Within HSE06, PdTl6 intermetallic (P4/mmm) is found to have a theoretical bandgap of 0.00 eV.